DFT results

With DD-PBE0 on HSE06 geometries, we obtain for the Mn<sub>Ga</sub>–v<sub>Ga</sub> pair in α-GaN (charge +1, spin 2, about C1 symmetry, nucleus: Mn with 4 N at 1.68 to 1.86 Å, part of the defect and with the most spin) (remark: a state with opposed spins is lower; the ground state is unsure) a net spin on the atom (in its Voronoi cell) of 2.039 electrons.
With DD-PBE0 on HSE06 geometries, we obtain for vanadium (V, which isn't a vacancy) on Si's site next to a vacancy of C in 4H-SiC (P63mc) (4H polytype, charge 0, spin 1/2, on the hexagonal site of C and the hexagonal site of Si, about Cs symmetry, nucleus: Si with 3 C at 1.86 to 1.90 Å, 2.79 Å from the atom with the most spin, mean of 2 alike) a net spin on the atom (in its Voronoi cell) of 0.013 electrons.
Calculations on La on Hf's site next to interstitial Cu in monoclinic HfO2 (P21/c) (charge +1, spin 1/2, about C1 symmetry, nucleus: La with 7 O at 2.23 to 2.46 Å, part of the defect, 3.07 Å from the atom with the most spin) with HSE06 yield a net spin on the atom (in its Voronoi cell) of -0.002 electrons and a net d spin on the atom (in its PAW sphere) of -0.001 electrons.
With PBEsol on HSE06 geometries, we obtain for Sc on La's site in hexagonal La2O3 (P-3m1) (charge +1, spin 1/2, about Cs symmetry, nucleus: La with 7 O at 2.30 to 2.74 Å, 2.74 Å from the atom with the most spin) a net spin on the atom (in its Voronoi cell) of 0.007 electrons.